With revPBE+D3(BJ), we obtain for InAlS3 in Cm, monoclinic (ε_[010] = -3%, uniaxial) a hole mass (harmonic mean over directions) of 0.580 m_e, an energy relative to the unstrained cell of 6.554 meV/atom and a uniaxial stress, positive in tension of -3.631 GPa.

With DFT-PBE, we obtain for SrLaGaO4 in I4mm, tetragonal (ε_[110] = +2%, uniaxial) a hole mass (harmonic mean over directions) of 2.318 m_e.

With DFT-r2SCAN, we obtain for Sr2HfTiO6 in I4/m, tetragonal (remark: doubtful) a hole mass (harmonic mean over directions) of 1.884 m_e.

With PBE+D3, we obtain for Ge3Si3N8 in Pm, monoclinic (biaxially strained by +2% in the (010) plane) (remark: doubtful) a hole mass (harmonic mean over directions) of 6.530 m_e.

Calculations on α-LiSiNO (ε_[010] = -2.4%, uniaxial) with vdW-DF-C09 yield a hole mass (harmonic mean over directions) of 2.071 m_e, an energy relative to the unstrained cell of 2.774 meV/atom and a uniaxial stress, positive in tension of -3.734 GPa.

Calculations on BaAl2HfO6 in P4/mmm with DFT-r2SCAN (remark: doubtful) yield a hole mass (harmonic mean over directions) of 2.205 m_e.

Calculations on ZnSnO2 in Pmm2, orthorhombic with PBE+D3(BJ)+U (remark: doubtful) yield a hole mass (harmonic mean over directions) of 1.422 m_e.

With DFT-PBEsol, we obtain for In2GaAlO6 in R3 (at 2 GPa) a hole mass (harmonic mean over directions) of 1.924 m_e.